{"compound": "Pd13Ag3", "space_group": "Amm2", "system": "Li substituting for Pd (site 5 of 7), 1 in 26", "method": "GGA-PBEsol", "density of states within about 0.4 eV of the Fermi energy [states/eV per atom]": 1.327}